DFT (r2SCAN) gives hexagonal Ce3NiPt2In3 (P-62m) a net spin moment of 0.3 μ_B/atom.
DFT (r2SCAN) predicts that monoclinic Ca2NpN3 (C2/m) has a net spin moment of 0.3 μ_B/atom.
r2SCAN+U predicts that Ni3(P2O7)2 (P1) has a net spin moment of 0.0 μ_B/atom.
DFT (r2SCAN) gives rhombohedral ZrTi2Fe9 (R-3m) a net spin moment of 1.5 μ_B/atom.
DFT (r2SCAN) predicts that tetragonal Y2FeZnC (P4/mmm) has a net spin moment of 0.0 μ_B/atom.
r2SCAN+U+rVV10 predicts that triclinic NaMo6Br13 (P-1) has a net spin moment of 0.0 μ_B/atom.
DFT (r2SCAN) gives tetragonal HfZrV2As2 (I4mm) a net spin moment of 0.0 μ_B/atom.
DFT (r2SCAN) predicts that orthorhombic Hf3Co2Ir (Cmmm) has a net spin moment of 0.5 μ_B/atom.